{"compound": "monoclinic GaIn2F5", "space_group": "C2/c", "method": "r²SCAN+rVV10", "formation energy from the elements [eV per atom]": -2.38}